First-principles data

With optB86b-vdW on r2SCAN geometries, we obtain for La impurity in N5 Ta4 (I4/m) (rich limits set by the pure elements or spontaneous vacancies, ignoring other compounds) (remark: not checked against measurements; this route is in doubt) an equilibrium interstitial diffusion activation energy Q in the Ta-rich limit, measured from its lowest-energy site of 5.19 eV and an equilibrium interstitial diffusion activation energy Q in the N-rich limit, measured from its lowest-energy site of 7.60 eV.